DFT results

Formula, Symmetry, Method, Volume [Å³ per atom]
Zr2Fe3Ir, P63/mmc, r2SCAN, 15